DFT results

According to transition-state theory with Eckart tunneling on ωB97M-V//ωB97X-D3(BJ), the reaction of SnCl4 with N2H4 to form Sn(NH2NH)Cl3 and HCl in the gas phase (remark: this method missed its lab check on rates) has a log₁₀ of the rate coefficient in cm³ molecule⁻¹ s⁻¹ at 100 °C in the high-pressure limit of -21.6, a log₁₀ of the rate coefficient in cm³ molecule⁻¹ s⁻¹ at 200 °C in the high-pressure limit of -20.0, a log₁₀ of the rate coefficient in cm³ molecule⁻¹ s⁻¹ at 300 °C in the high-pressure limit of -18.9 and a log₁₀ of the rate coefficient in cm³ molecule⁻¹ s⁻¹ at 400 °C in the high-pressure limit of -18.0.

At the transition-state theory with Eckart tunneling on PW6B95-D3(BJ)//ωB97X-D3(BJ) level, the gas-phase oxidative addition Pt(CH3)2(CO)2 + H2 → PtH2(CH3)2(CO)2 (remark: the same calculation in ωB97M-V missed its lab check on rates; may be far slower at low pressure) shows a log₁₀ of the rate coefficient in cm³ molecule⁻¹ s⁻¹ at 100 °C in the high-pressure limit of -30.0, a log₁₀ of the rate coefficient in cm³ molecule⁻¹ s⁻¹ at 200 °C in the high-pressure limit of -26.2, a log₁₀ of the rate coefficient in cm³ molecule⁻¹ s⁻¹ at 300 °C in the high-pressure limit of -23.8 and a log₁₀ of the rate coefficient in cm³ molecule⁻¹ s⁻¹ at 400 °C in the high-pressure limit of -22.0.

According to transition-state theory with Eckart tunneling on r²SCAN-D4//ωB97X-D3(BJ), the ligand-exchange pathway from SiBr4 + Al(CH3)3 to SiBr3CH3 + Al(CH3)2Br in the gas phase (remark: not checked against measurements) has a log₁₀ of the rate coefficient in cm³ molecule⁻¹ s⁻¹ at 100 °C in the high-pressure limit of -26.1, a log₁₀ of the rate coefficient in cm³ molecule⁻¹ s⁻¹ at 200 °C in the high-pressure limit of -23.8, a log₁₀ of the rate coefficient in cm³ molecule⁻¹ s⁻¹ at 300 °C in the high-pressure limit of -22.2 and a log₁₀ of the rate coefficient in cm³ molecule⁻¹ s⁻¹ at 400 °C in the high-pressure limit of -21.0.

According to transition-state theory with Eckart tunneling on PW6B95-D3(BJ)//ωB97X-D3(BJ), the ligand-exchange pathway from GeH4 + SiH3N(CH3)2 to GeH3N(CH3)2 + SiH4 in the gas phase (remark: not checked against measurements) has a log₁₀ of the rate coefficient in cm³ molecule⁻¹ s⁻¹ at 100 °C in the high-pressure limit of -33.8, a log₁₀ of the rate coefficient in cm³ molecule⁻¹ s⁻¹ at 200 °C in the high-pressure limit of -29.6, a log₁₀ of the rate coefficient in cm³ molecule⁻¹ s⁻¹ at 300 °C in the high-pressure limit of -26.8 and a log₁₀ of the rate coefficient in cm³ molecule⁻¹ s⁻¹ at 400 °C in the high-pressure limit of -24.8.

According to transition-state theory with Eckart tunneling on ωB97M-V//ωB97X-D3(BJ), the reaction of SiCl4 with CH3OH to form SiCl3OCH3 and HCl in the gas phase (remark: this method missed its lab check on rates) has a log₁₀ of the rate coefficient in cm³ molecule⁻¹ s⁻¹ at 100 °C in the high-pressure limit of -23.5, a log₁₀ of the rate coefficient in cm³ molecule⁻¹ s⁻¹ at 200 °C in the high-pressure limit of -21.5, a log₁₀ of the rate coefficient in cm³ molecule⁻¹ s⁻¹ at 300 °C in the high-pressure limit of -20.1 and a log₁₀ of the rate coefficient in cm³ molecule⁻¹ s⁻¹ at 400 °C in the high-pressure limit of -19.2.

According to transition-state theory with Eckart tunneling on CCSD(T)//ωB97X-D3(BJ), the gas-phase ligand exchange SiH2Cl2 + SiH2Cl2 → SiHCl3 + SiH3Cl (remark: not checked against measurements) has a log₁₀ of the rate coefficient in cm³ molecule⁻¹ s⁻¹ at 100 °C in the high-pressure limit of -40.3, a log₁₀ of the rate coefficient in cm³ molecule⁻¹ s⁻¹ at 200 °C in the high-pressure limit of -34.8, a log₁₀ of the rate coefficient in cm³ molecule⁻¹ s⁻¹ at 300 °C in the high-pressure limit of -31.2 and a log₁₀ of the rate coefficient in cm³ molecule⁻¹ s⁻¹ at 400 °C in the high-pressure limit of -28.7.

According to transition-state theory with Eckart tunneling on PBE0-D3(BJ)//ωB97X-D3(BJ), the gas-phase formation of In(SiCl3)(CH3)2 and CH4 from In(CH3)3 and SiHCl3 by silylation (remark: not checked against measurements) has a log₁₀ of the rate coefficient in cm³ molecule⁻¹ s⁻¹ at 100 °C in the high-pressure limit of -29.5, a log₁₀ of the rate coefficient in cm³ molecule⁻¹ s⁻¹ at 200 °C in the high-pressure limit of -26.6, a log₁₀ of the rate coefficient in cm³ molecule⁻¹ s⁻¹ at 300 °C in the high-pressure limit of -24.6 and a log₁₀ of the rate coefficient in cm³ molecule⁻¹ s⁻¹ at 400 °C in the high-pressure limit of -23.1.

According to transition-state theory with Eckart tunneling on CCSD(T)//ωB97X-D3(BJ), the oxidative addition IrCl3(g) + H2(g) → IrH2Cl3(g) (remark: the same calculation in ωB97M-V missed its lab check on rates; a lower saddle may exist; needs a change of spin, so may be far slower; overstated, as the saddle lies below the reactants; may be far slower at low pressure; strong spin-orbit coupling is left out; its basis overbinds saddles with such heavy atoms, so the barrier is probably too low) has a log10 k (k in cm³ molecule⁻¹ s⁻¹, 100 °C, triplet path, high-pressure limit) of -10.0, a log10 k (k in cm³ molecule⁻¹ s⁻¹, 200 °C, triplet path, high-pressure limit) of -10.3, a log10 k (k in cm³ molecule⁻¹ s⁻¹, 300 °C, triplet path, high-pressure limit) of -10.4 and a log10 k (k in cm³ molecule⁻¹ s⁻¹, 400 °C, triplet path, high-pressure limit) of -10.5.

At the transition-state theory with Eckart tunneling on CCSD(T)//ωB97X-D3(BJ) level, the gas-phase addition of H2O to VOCl3 to form V(OH)2Cl3 (remark: not checked against measurements; may be far slower at low pressure; its basis overbinds saddles with such heavy atoms, so the barrier is probably too low) shows a log₁₀ of the rate coefficient in cm³ molecule⁻¹ s⁻¹ at 100 °C in the high-pressure limit of -33.6, a log₁₀ of the rate coefficient in cm³ molecule⁻¹ s⁻¹ at 200 °C in the high-pressure limit of -29.5, a log₁₀ of the rate coefficient in cm³ molecule⁻¹ s⁻¹ at 300 °C in the high-pressure limit of -26.7 and a log₁₀ of the rate coefficient in cm³ molecule⁻¹ s⁻¹ at 400 °C in the high-pressure limit of -24.7.

According to transition-state theory with Eckart tunneling on PW6B95-D3(BJ)//ωB97X-D3(BJ), the ligand-exchange pathway from TaCl5 + SiH2I2 to TaCl4I + SiH2ClI in the gas phase (remark: not checked against measurements) has a log₁₀ of the rate coefficient in cm³ molecule⁻¹ s⁻¹ at 100 °C in the high-pressure limit of -23.4, a log₁₀ of the rate coefficient in cm³ molecule⁻¹ s⁻¹ at 200 °C in the high-pressure limit of -21.7, a log₁₀ of the rate coefficient in cm³ molecule⁻¹ s⁻¹ at 300 °C in the high-pressure limit of -20.6 and a log₁₀ of the rate coefficient in cm³ molecule⁻¹ s⁻¹ at 400 °C in the high-pressure limit of -19.7.

According to transition-state theory with Eckart tunneling on PW6B95-D3(BJ)//ωB97X-D3(BJ), the AlCl2 + SiCl4 abstraction channel of the gas-phase AlCl3 + SiCl3 reaction has a log₁₀ of the rate coefficient in cm³ molecule⁻¹ s⁻¹ at 100 °C in the high-pressure limit of -19.5, a log₁₀ of the rate coefficient in cm³ molecule⁻¹ s⁻¹ at 200 °C in the high-pressure limit of -18.6, a log₁₀ of the rate coefficient in cm³ molecule⁻¹ s⁻¹ at 300 °C in the high-pressure limit of -17.9 and a log₁₀ of the rate coefficient in cm³ molecule⁻¹ s⁻¹ at 400 °C in the high-pressure limit of -17.5.

At the transition-state theory with Eckart tunneling on PBE0-D3(BJ)//ωB97X-D3(BJ) level, the ligand-exchange pathway from GaF3 + Si2H6 to GaHF2 + SiH3SiH2F in the gas phase (remark: not checked against measurements; overstated, as the saddle lies below the reactants) shows a log₁₀ of the rate coefficient in cm³ molecule⁻¹ s⁻¹ at 100 °C in the high-pressure limit of -14.5, a log₁₀ of the rate coefficient in cm³ molecule⁻¹ s⁻¹ at 200 °C in the high-pressure limit of -14.4, a log₁₀ of the rate coefficient in cm³ molecule⁻¹ s⁻¹ at 300 °C in the high-pressure limit of -14.3 and a log₁₀ of the rate coefficient in cm³ molecule⁻¹ s⁻¹ at 400 °C in the high-pressure limit of -14.2.